With r²SCAN, we obtain for orthorhombic KAg$_{3}$Al$_{2}$ (space group Cmcm) a formation energy of -0.11 eV per atom.